DFT results

Within PBEsol on HSE06 geometries, the complex formed by a Be atom occupying a Ga lattice site and a vacant Ga site in hexagonal GaN (charge -1, spin 3/2, about C1 symmetry, nucleus: Ga with 4 N at 1.93 to 1.95 Å, 3.93 Å from the atom with the most spin) (remark: the sign means little, as η is near 1) is found to have a ⁶⁹Ga quadrupolar coupling constant CQ of -8.77 MHz.